Computed values

| crystal | symmetry | theory | result |
|---|---|---|---|
| orthorhombic calcium zirconium trioxide | Pnma | r2SCAN meta-GGA | mean on site force constant (Ca) 119 N/m; mean on site force constant (Zr) 354 N/m; mean on site force constant (O) 174 N/m |
| tetragonal BaDy2PdO5 | P4/mbm | r2SCAN meta-GGA | mean on site force constant (Ba) 95 N/m; mean on site force constant (Dy) 220 N/m; mean on site force constant (Pd) 404 N/m; mean on site force constant (O) 171 N/m |
| tetragonal YBi2Cu2O4Se2 | I4/mmm | r²SCAN+rVV10 | mean on site force constant (Y) 193 N/m; mean on site force constant (Bi) 208 N/m; mean on site force constant (Cu) 68 N/m; mean on site force constant (O) 156 N/m; mean on site force constant (Se) 103 N/m |
| monoclinic Sn2OF5 | C2/m | r2SCAN meta-GGA | mean on site force constant (Sn) 393 N/m; mean on site force constant (O) 254 N/m; mean on site force constant (F) 122 N/m |
| monoclinic CaGe2NbO7 | C2 | r2SCAN meta-GGA | mean on site force constant (Ca) 131 N/m; mean on site force constant (Ge) 568 N/m; mean on site force constant (Nb) 392 N/m; mean on site force constant (O) 252 N/m |
| tetragonal KNaGdTaO5 | P4/nmm | r2SCAN meta-GGA | mean on site force constant (K) 33 N/m; mean on site force constant (Na) 83 N/m; mean on site force constant (Gd) 181 N/m; mean on site force constant (Ta) 698 N/m; mean on site force constant (O) 206 N/m |
| NaHSO4 | P21/c | r2SCAN meta-GGA | mean on site force constant (Na) 44 N/m; mean on site force constant (H) 231 N/m; mean on site force constant (S) 1284 N/m; mean on site force constant (O) 408 N/m |
| AuBe5 | F-43m | r2SCAN meta-GGA | mean on site force constant (Au) 129 N/m; mean on site force constant (Be) 127 N/m |
| monoclinic Cu2WO5 | C2/m | r2SCAN meta-GGA | mean on site force constant (Cu) 180 N/m; mean on site force constant (W) 1018 N/m; mean on site force constant (O) 258 N/m |
| trigonal YCuSeS | P3m1 | r2SCAN meta-GGA | mean on site force constant (Y) 125 N/m; mean on site force constant (Cu) 54 N/m; mean on site force constant (Se) 121 N/m; mean on site force constant (S) 123 N/m |
| Cu4MnSi2S7 | C2 | r2SCAN meta-GGA | mean on site force constant (Cu) 65 N/m; mean on site force constant (Mn) 107 N/m; mean on site force constant (Si) 272 N/m; mean on site force constant (S) 175 N/m |
| Ba2MgMoO6 | Fm-3m | r2SCAN meta-GGA | mean on site force constant (Ba) 117 N/m; mean on site force constant (Mg) 137 N/m; mean on site force constant (Mo) 562 N/m; mean on site force constant (O) 182 N/m |
| rhombohedral GaCrF6 | R-3 | r²SCAN+U | mean on site force constant (Ga) 356 N/m; mean on site force constant (Cr) 446 N/m; mean on site force constant (F) 157 N/m |
| tetragonal BeCdSi2As4 | I-4 | r2SCAN meta-GGA | mean on site force constant (Be) 98 N/m; mean on site force constant (Cd) 118 N/m; mean on site force constant (Si) 207 N/m; mean on site force constant (As) 179 N/m |
| hexagonal CsTlY2S4 | P-6m2 | r²SCAN+rVV10 | mean on site force constant (Cs) 42 N/m; mean on site force constant (Tl) 27 N/m; mean on site force constant (Y) 133 N/m; mean on site force constant (S) 92 N/m |
| tetragonal gallium sesquiselenide (Ga2Se3) | I41md | r²SCAN+rVV10 | mean on site force constant (Ga) 162 N/m; mean on site force constant (Se) 132 N/m |
| tetragonal Ca4BiAsO | I4mm | r2SCAN meta-GGA | mean on site force constant (Ca) 85 N/m; mean on site force constant (Bi) 78 N/m; mean on site force constant (As) 75 N/m; mean on site force constant (O) 119 N/m |
| LiCoF4 | P21/c | r²SCAN+U | mean on site force constant (Li) 46 N/m; mean on site force constant (Co) 366 N/m; mean on site force constant (F) 129 N/m |
| YGa2 | P6/mmm | r2SCAN meta-GGA | mean on site force constant (Y) 88 N/m; mean on site force constant (Ga) 131 N/m |
| cubic Hg3ZnS4 | P-43m | r²SCAN+rVV10 | mean on site force constant (Hg) 71 N/m; mean on site force constant (Zn) 101 N/m; mean on site force constant (S) 125 N/m |
| orthorhombic Ta3SiC | Cmcm | r2SCAN meta-GGA | mean on site force constant (Ta) 267 N/m; mean on site force constant (Si) 234 N/m; mean on site force constant (C) 272 N/m |
| triclinic C2H14CuF8N2O4V2 | P-1 | r²SCAN+U+rVV10 | mean on site force constant (F) 119 N/m |
| trigonal NiRuSbO6 | P-31c | r²SCAN+U | mean on site force constant (Ni) 125 N/m; mean on site force constant (Ru) 603 N/m; mean on site force constant (Sb) 528 N/m; mean on site force constant (O) 236 N/m |
| GeO2 | Pna21 | r2SCAN meta-GGA | mean on site force constant (Ge) 610 N/m; mean on site force constant (O) 315 N/m |